r2SCAN run on C14H18Br2At2N2 (P-1) (remark: doubtful) finished: electron band mass = 4.22 m_0
LMBJ run on AlInS2Se (Cmc2_1), (010) biaxial strain, ε = +3% finished: electron band mass = 0.38 m_0
r2SCAN run on GaHg2CsTe4 (I222) finished: electron band mass = 0.24 m_0
mBJ run on VLiSe2 (R3m), (0001) biaxial strain, ε = +0.75% finished: electron band mass = 0.95 m_0